With LDA, we obtain for cooperite (PtS) ([100] axis strained uniaxially by -1%) a calculated Eg^dir of 0.341 eV. In experiments on unstrained PtS (tetragonal, B17, P42/mmc), the optical gap is 0.8 eV (polycrystal). Calculations on MnLi5 (Cmmm) with HSEsol (remark: not the ground state; doubtful: it relaxed to a cell whose proportions differ from the given one's by over 8%) yield a magnetic moment per atom of 0.80 μB per atom.